## orthorhombic TiSi<sub>2</sub> [Fddd], C54 phase, lattice parameters b < a < c, loaded normal to the (100) planes, cell laterally clamped
r²SCAN results
distance between the Ti-Si neighbours that the load stretches most (at 11.2% tensile strain): 3.157 Å
distance between the Ti-Si neighbours that the load stretches most (at 12% tensile strain): 3.206 Å
distance between the Ti-Si neighbours that the load stretches most (at 15% tensile strain): 3.467 Å